Simulation summary

Sc2SbTe (space group P6_3/mmc, no. 194) by r²SCAN+rVV10 => surface energy of the most stable facet and termination 0.88 J m-2, WF of the most easily formed facet in its most stable termination 3.93 eV
Mg3VRh4 (space group Im-3m) by DFT (r2SCAN) => volume 14.2 A^3/atom
BiGeTaO6(0001) surface (space group P312, no. 149) by DFT (r2SCAN) => ionization potential (IP) 5.45 eV
MnP-type nickel germanide(011) surface, without spin polarization by DFT (r2SCAN) => specific surface energy 1.32 J m-2
Fe3Co (space group P4/mmm, no. 123) by DFT (r2SCAN) => theoretical density 8.21 g/cm^3, energy relative to competing phases 5 meV per atom, atomization energy per atom 4.81 eV/atom, density of states at the Fermi energy 0.31 per eV per atom
CaScAl3O7 (space group P2_1, no. 4) by hybrid DFT (HSE06) => volume 12.2 A^3/atom
GdAg4Cu4In3Ga4TeSe15 (space group P1, no. 1) by r²SCAN+rVV10 (remark: the magnetic order is undecided) => maximum on-site magnetic moment 6.99 μ_B, magnetisation μ0M 0.10 T, E(lowest non-FM order) − E(FM) -1 meV per magnetic atom
Mn5O4(40-3) surface (space group Cm, no. 8) by DFT (r2SCAN) => specific surface energy 0.78 J m-2
CsMgP (space group P4/nmm, no. 129) by r²SCAN+rVV10 => shear modulus 21 GPa, Young's modulus 51 GPa
Ti4Pt2B9 (space group P3m1, no. 156) by DFT (r2SCAN) => volume 9.4 A^3/atom
Sr3CuO2(O2)2(100) surface (space group P2_1/c, no. 14) by r²SCAN+U+rVV10 => ionization potential (IP) 4.56 eV
magnesium heptaboride(010) surface (space group Imma, no. 74) by HSE06, as a correction to r²SCAN+rVV10 (remark: from the mean of two faces 0.5 eV apart) => ionisation energy (IE) of the most stable crystal face calculated with HSE06 4.81 eV, electron affinity (EA) from the HSE06 hybrid functional 2.66 eV